Computed values

amorphous SiO$_{2}$ with 4.1 OH/nm², tricarbonyl(1,3-cyclohexadiene)ruthenium adsorbed on a full inhibitor layer of butylphosphonic acid (bound by BuPO3H2 + OH* → PC4H10O3* + H2O; 3.4 per nm²), 1.45 nm² supercell; transition-state theory on ωB97M-V//r2SCAN+rVV10 (remark: not checked against measurements; one patch of a glass that a learned potential made; the slab has a lower form; with estimated vibrations); Arrhenius E$_{a}$ for molecular desorption at 250 °C: 0.61 eV; log10 of the first-order rate constant for molecular desorption in s⁻¹ at 150 °C: 10.8; log10 of the first-order rate constant for molecular desorption in s⁻¹ at 250 °C: 12.2
non-crystalline Si$_{3}$N$_{4}$ with 4.3 surface NH$_{2}$ and 4.3 surface NH per square nanometer, HfCl4 adsorbed on a full inhibitor layer of dichlorodimethylsilane (bound by SiMe2Cl2 + H* → SiC2H6Cl* + HCl; 2.6 per nm²), 1.16 nm² supercell; transition-state theory on optB88-vdW//r2SCAN+rVV10 (remark: not checked against measurements; one patch of a glass that a learned potential made; the slab has a lower form; with estimated vibrations); Arrhenius E$_{a}$ for molecular desorption at 250 °C: 0.74 eV; log10 of the first-order rate constant for molecular desorption in s⁻¹ at 150 °C: 10.7; log10 of the first-order rate constant for molecular desorption in s⁻¹ at 250 °C: 12.4